Computed values

Crystal  Symmetry  Functional  Result
rhombohedral TlSrTeBr  R3m  r2SCAN+rVV10  VBM-referenced center of mass of the occupied Te 5p partial DOS -1.24 eV; Br 4p electron count per atom (filled states) 5.7; VBM-referenced center of mass of the occupied Br 4p partial DOS -3.36 eV
La4AgGa3  P4/mmm  r2SCAN  ΔHf -0.53 eV per atom
monoclinic Sr5Ag2  C2/c  r2SCAN  unscreened plasma frequency 2.21 eV; √⟨v_F²⟩ 3.03 ×10⁵ m/s; λ × ρ0 32.6 ×10⁻¹⁶ Ω m²; ħω_p,min 1.98 eV; maximum plasma frequency 2.47 eV; figure of merit ρλ along the optimal transport axis 27.5 ×10⁻¹⁶ Ω m²
tetragonal BaSr4Te5  I4/mmm  r2SCAN+rVV10  G 22.0 GPa; Young modulus 54.6 GPa; negative ratio of transverse to axial strain 0.24; ρ 4.87 g/cm3; bulk modulus B 35.5 GPa; elastic anisotropy (universal index) 1.1